Calculations on Ge2LuO7Sc (space group C2) (at the lattice parameters of LaScGe2O7) with HSE06 yield a calculated smallest valence-to-conduction band gap at the same k-point of 5.490 eV.

Calculations on Br6IrLiRb2 (space group P-3m1) (+2.4% isotropic strain within the (11-20) plane) with RS-DDH yield a calculated smallest valence-to-conduction band gap at the same k-point of 4.393 eV.

Calculations on GePdS4 (space group C2/m) with DD-r2SCANH yield a calculated smallest valence-to-conduction band gap at the same k-point of 1.457 eV.

With HSE06, we obtain for Ga2AlP3 (space group C2221) a calculated smallest valence-to-conduction band gap at the same k-point of 2.306 eV.